Calculated properties

[rev-vdW-DF2] SiH2I adsorbed on the Si-terminated (110) face of Mo3Si after preadsorption of 3.0 CO species per nm², 1.35 nm² cell (remark: an adsorbed state may be short-lived): closest Si(ads)–Mo(surf) contact = 2.49 angstrom, shortest Si(adsorbate)–Si(surface) bond length = 2.65 angstrom, closest H(ads)–Mo(surf) contact = 1.85 angstrom, closest I(ads)–Si(surf) contact = 2.87 angstrom, max. Si-H bond length (adsorbate) = 1.68 angstrom, length of the Si–I bond in the adsorbed state = 2.71 angstrom